Calculated properties

Formula & Case & Method & Remark & Change in the cell's dipole moment on adsorption (positive if its positive end points outward) [e Å] & Zero-point correction to the adsorption energy [eV] & Harmonic entropy of adsorption (250 °C, 1 bar) [J/(mol K)] \\
\hline
amorphous Si3N4 with 4.3 NH2 and 4.3 NH per nm² & ZrCl4 adsorbed, 1.16 nm² cell & r2SCAN+rVV10 & one patch of a glass that a learned potential made; the slab has a lower form & -1.09 & 0.05 & -188 \\
α-cristobalite SiO2(101) surface with 4.9 OCH3 groups per nm² & butanethiol adsorbed, simulation cell cross-section 1.63 nm² & r2SCAN+rVV10 & - & -0.19 & 0.03 & -170 \\